Task: estimate the rev-vdW-DF2//r2SCAN+rVV10 result for the reaction SiH4(g) + Cl* → H* + SiH3Cl(g) (exchange with a surface group; the two bonds swap partners) at a surface Si atom on Cl-covered Si(001)-2×1, with one C atom just under the site (2.36 nm² cell) (remark: not checked against measurements).
Answer: ΔE_ads before reaction (negative if bound) -0.14 eV, reaction energy after desorption of the gaseous product, relative to the separated reactants -0.03 eV, energy change from separated reactants to products still adsorbed on the surface -0.26 eV and E_des (product) 0.23 eV